Simulation summary

| compound | space group | case | method | remark | result |
|---|---|---|---|---|---|
| TiAl | P4/mmm | Ar trapped at a vacancy of Ti, Ar next to 4 Ti and 8 Al | r2SCAN+rVV10 on rescaled r2SCAN geometries | not checked against measurements; run without spin, though r2SCAN would give the crystal moments | binding energy of interstitial Ar to the vacancy (positive if they attract, without zero-point energy) 4.24 eV; binding energy of interstitial Ar to the vacancy (positive if they attract, with zero-point energy from r2SCAN) 4.27 eV |
| Ga2O3 (amorphous) | - | O atom (of a hydroxyl; neighbours Ga at 1.88 Å (which has 4 O), Ga at 1.93 Å (5 O); H at 0.979 Å; 0.98 Å from the defect) at an O vacancy holding two H (charge +2; as one H on metal and a hydroxyl; the missing O was bonded to 3 Ga; nearest metals Ga at 1.9 Å, Ga at 2.3 Å, Ga at 2.5 Å, Ga at 2.7 Å and Ga at 2.9 Å) | LAK ΔSCF on r2SCAN geometries | a learned potential made the glass; without the cell's charged background, about 0.2 eV higher per unit of positive charge | core-level O 1s binding-energy shift (relative to its element's mean in the defect-free film) 1.99 eV |
| pristine Cu(100) | - | surface Cu atom (bonded to 8 Cu, and to As of the adsorbate; 0.1 Å above the adsorbate-free surface's top heavy atom) beside intact adsorbed AsH3, coverage = 0.99/nm2 | r2SCAN ΔSCF on r2SCAN+rVV10 geometries | its lab check passed, but had no case like this | core-level Cu 2p3/2 binding energy (from the Fermi level, calibrated to one measured line) 932.85 eV; core-level Cu 2p3/2 binding-energy shift (relative to the substrate's own line) 0.05 eV; initial-state part of the Cu 2p3/2 shift (relative to the substrate's own line) -0.02 eV; final-state (screening) part of the Cu 2p3/2 shift (relative to the substrate's own line) 0.07 eV |
| reaction in which H2SO5 in water oxidizes the germanium–silicon bond of the SiGe model cluster GeH3-SiH3 | - | 3 additional explicit water molecules, 1 M preassociated etchant, single-step oxidation | r2SCAN-D4/SMD//B3LYP-D4 | this method missed its lab check; the change with temperature is unreliable; another saddle is lower in this method; ωB97M-V's barriers for Ge and SiGe are far above those from measured etch rates | log10 of the Eyring rate per bond in s⁻¹ (80 °C, 1 mol/L of preassociated etchant) -1.5; log10 of the Eyring rate per bond in s⁻¹ (130 °C, 1 mol/L of preassociated etchant) -0.8 |
| metathesis reaction TaF5 + BBr3 → TaBrF4 + BBr2F in the gas phase | - | - | PBE0-D3(BJ)//ωB97X-D3(BJ) | not checked against measurements; part of the path wasn't followed, so the barrier may be higher | transition-state enthalpy at 298 K (relative to the separated reactants, singlet path) -4.2 kJ/mol |
| [Ir(C2H3O2)(H2O)5]²⁺(aq) | - | octahedral, singlet, ligand bound by 1 carboxyl O; ligand, in any protonation state: acetate | ωB97M-V/SMD//B3LYP-D4 with no outer waters | - | Wiberg bond order from Ir to the ligand's carboxyl O 0.47; lowest Wiberg bond order from Ir to water 0.33; highest Wiberg bond order from Ir to water 0.43 |
| a-InZnO (In:Zn = 1:2) | - | O atom (bonded to 1 In and 3 Zn; 2.85 Å from the defect) at an O vacancy holding two H (charge 0; as two H on metals; the missing O was bonded to 1 In and 3 Zn; nearest metals Zn at 1.8 Å, In at 1.8 Å, Zn at 2.2 Å, Zn at 2.7 Å and In at 3.2 Å) | DFT-r2SCAN | such values missed their lab check; a learned potential made the glass | quadrupole coupling C_Q of ¹⁷O 2.47 MHz; field-gradient asymmetry η 0.74 |
| OH/NH-terminated β-Si3N4(0001) with 6.0 OH nm⁻² and 6.0 NH nm⁻² | - | C atom (in C2H5Zn; bonded to 2 H, C and Zn) of the adsorbed product of the step O-H* + ZnEt2 → O-ZnEt* + C2H6, coverage = 0.67/nm2 | PBEsol ΔSCF on r2SCAN+rVV10 geometries | its lab check passed, but had no case like this; the surface is metastable, as it has a lower form; the product may have lower forms | core-level C 1s binding energy (from the vacuum level of the adsorbate-free surface, calibrated to one measured line) 289.80 eV |
| Li-substituted m-phase HfO2 (P21/c) with a Li cation fraction of 6.25% and a compensating O-vacancy fraction of 4.69% | - | fully relaxed Hf30Li2O61 supercell, one special quasi-random structure | DFT-HSE06 | - | mean static permittivity (at fixed strain) 16.2; lowest principal static permittivity (at fixed strain) 14.2; middle principal static permittivity (at fixed strain) 16.8; highest principal static permittivity (at fixed strain) 17.4 |
| bixbyite Y2O3 | - | Zr_Y–O_i pair, charge 0, spin 1/2, on the Y site with 6 O at a mean 2.28 Å, about C1 symmetry, nucleus: Zr with 7 O at 2.12 to 2.25 Å, part of the defect, 2.12 Å from the atom with the most spin | DFT-HSE06 | this charge is never the stable one; the isotropic part lacks core polarization | axial ⁹¹Zr hyperfine coupling b (A∥ = a + 2b) 0.68 MHz |
| monoclinic HfO2 (P21/c) alloyed with Mg and W at 6.25% and 6.25% of the metal sites, respectively | - | fully relaxed Hf28Mg2W2O64 supercell, one special quasi-random structure | r2SCAN+rVV10 | not checked against measurements | Hill bulk modulus 182 GPa; Hill shear modulus 97 GPa |
| w-AlN | - | B_Al–Si_Al pair, charge +1, C1 symmetry, local vibrational mode: the highest of 4 | DFT-r2SCAN | may lie within the host's longitudinal optical band | harmonic wavenumber 933 cm-1; harmonic wavenumber (¹⁰B in place of ¹¹B at the defect's B) 951 cm-1; harmonic wavenumber (³⁰Si in place of ²⁸Si at the defect's Si) 931 cm-1; harmonic wavenumber (¹⁵N in place of ¹⁴N at an N 1.72 Å from the defect's Si) 928 cm-1 |